DFT (PBE) predicts that CaF2-type In₂Au has a bulk modulus of 53 GPa.